{"formula": "amorphous-phase GeO2", "case": "reaction Ge-O + H2O → Ge-OH + H-O of one molecule with one Ge-O bond, in the transition-state structure for one 1.75 Å bond of the attacked GeO4 unit, selected for a low-energy TS, the leaving O bridging 2 Ge at an angle of 126°", "xc": "r2SCAN+rVV10", "remark": "a learned potential made the glass", "net atomic charge on the attacked Ge (Bader) [e]": 2.55, "partial charge (Bader) on the leaving O [e]": -1.23, "Bader charge of the oxygen from the molecule [e]": -1.29, "net atomic charge of the transferred H from Bader analysis [e]": 0.64}